First-principles data

loss of I⁻ from NH2I on gas-phase electron attachment to leave neutral NH2 by PBE0-D3(BJ)//ωB97X-D3(BJ) (remark: not checked against measurements) => thermochemical threshold energy at 0 K -1.17 eV
amorphous phase of In-Ga-Zn-O with 1:3:6 cation stoichiometry, O atom (bonded to 1 In and 3 Zn; to 1 In and 2 Zn without the defect; 2.60 Å from the defect) at an O vacancy holding one H (charge -1; as H on metal; the missing O was bonded to 1 Ga and 2 Zn; nearest metals Ga at 1.5 Å, Zn at 1.7 Å, Zn at 1.8 Å, Zn at 2.7 Å and Ga at 3.3 Å) by DFT (r2SCAN) (remark: not checked against measurements; a learned potential made the glass; metals trap two of the electrons, and in HSE06 such forms are almost never as stable as charge +1; without the cell's charged background, about 0.2 eV higher per unit of positive charge; with the core hole its sign may differ) => initial-state O 1s binding-energy shift (relative to its element's mean in the defect-free film) -0.01 eV, initial-state O 1s binding-energy shift (relative to the same atom without the defect) -0.22 eV
splitting of chemisorbed MoOCl4 into adsorbed MoCl4 and an oxygen adatom on Si-terminated Mo3Si(110) by rev-vdW-DF2 (remark: this method puts whole depositions too far uphill) => reaction energy (each species adsorbed separately) -0.13 eV
Mo(100) slab, initially bare, with Cl surface coverage of 5.1 atoms per square nanometre, 0.79 nm² cell by r²SCAN+rVV10 (remark: a rebuilt layer, which a real surface needn't reach; from a provisional projection; r2SCAN+rVV10's magnetism here may be an artefact) => mean Cl-Mo ICOHP (added Cl bonded to 2 Mo) -2.60 eV, mean Cl-Mo bond order ICOBI (added Cl bonded to 2 Mo) 0.39
c-[C(CHCH2)CHCHCHCH]* + O* → c-[C(CHCH)CHCHCHCH]* + OH* on Rh(211) by harmonic transition-state theory on RPBE//rev-vdW-DF2 => log10 of the forward rate constant in s⁻¹ (200 °C, per site at unit coverages) -1.6, log10 of the forward rate constant in s⁻¹ (300 °C, per site at unit coverages) 0.9, log10 of the forward rate constant in s⁻¹ (400 °C, per site at unit coverages) 2.6, log10 of the backward rate constant in s⁻¹ (300 °C, per site at unit coverages) 4.4
bare C54-TiSi2(001), N atom (bonded to 2 C and Si, and to Ti of the surface; one of 2 alike) of intact adsorbed SiH2(NEt2)2, coverage 0.64 per nm² by r²SCAN on r²SCAN+rVV10 geometries (remark: the thin slab distorts; the surface is metastable, as it has a lower form; partly dissociated, with a bond stretched by over 18%) => Bader charge of N (ground state) -1.37 e, Bader charge of N (with the core hole, counting its charge) -1.25 e, adsorbate's gain of Bader electrons with the core hole (which overstates the charge transfer) 0.66
baddeleyite-type HfO2, tantalum interstitial (Ta_i) by DFT (r2SCAN) (remark: the spin is unsure; a lower state may be missing) => unpaired electrons (charge +5) 0.0, unpaired electrons (charge +4) 1, unpaired electrons (charge +2) 1, unpaired electrons (charge +1) 0.0, unpaired electrons (charge 0) 1, unpaired electrons (charge -1) 0.0
isolated neutral F–Rb atom pair, lowest electronic state found, relative to the separate atoms by scalar-relativistic PBE0 (remark: not checked against measurements) => interaction energy (0.15 Å apart) 11001.1 eV, interaction energy (0.2 Å apart) 6428.3 eV, interaction energy (0.25 Å apart) 4098.2 eV, interaction energy (0.3 Å apart) 2697.7 eV, interaction energy (0.35 Å apart) 1836.8 eV, interaction energy (0.4 Å apart) 1292.2 eV
gaseous CH2NHMe, name: methylaminomethyl radical by r²SCAN-D4//ωB97X-D3(BJ) (remark: not checked against measurements) => vertical ionization energy 6.72 eV
CO adsorbed on bare α-MoO3(010), coverage 0.77 per nm², intact by r²SCAN+rVV10 (remark: electrons probably enter the slab's conduction band, so it's sensitive to the cell and method; at best metastable, as a reacted form is lower in r2SCAN+rVV10; a bond of the surface opens) => net Bader charge on the adsorbate 1.29 e, vacuum level shift on adsorption -0.30 eV
tetragonal BaTiO3 (P4mm), interstitial H by hybrid DFT (HSE06) (remark: the perfect host is probably unstable at 0 K; a lower state may be missing) => highest stable charge 1 e, lowest stable charge 0.00 e
tetragonal (P42/nmc) Hf0.5Zr0.5O2 with Si on 6.25% of the cation sites, clamped to the polar phase's (111) plane at -3% biaxial strain, in its own lowest orientation, one quasi-random Hf15Zr15Si2O64 cell by HSE06 on r²SCAN+rVV10 geometries (remark: the same calculation in r2SCAN+rVV10 missed its lab check; the monoclinic phase is strongly distorted; the tetragonal cell is distorted, and is tetragonal only on average) => energy relative to the monoclinic film -29.5 meV per formula unit